r2SCAN-D4/SMD//B3LYP-D4 predicts that the aqueous cleavage of the Si-O bond of SiF3-OSiH3 (a cluster model of SiO2) by water (helped by NH3) (3 further explicit waters, etchant at 1 mol/L, an alternative to the lowest path found, associative path) (remark: this method missed its lab check) has an overall free-energy barrier ΔG‡ (25 °C, largest climb from the reactants or any earlier minimum) of 45.1 kJ/mol.

B2GP-PLYP-D3(BJ)//ωB97X-D3(BJ) predicts that gaseous PtI2 (name: platinum diiodide) (remark: the singlet is spin-contaminated, so the true gap is probably about twice this) has a singlet–triplet electronic energy gap (E_S − E_T) of 0.17 eV.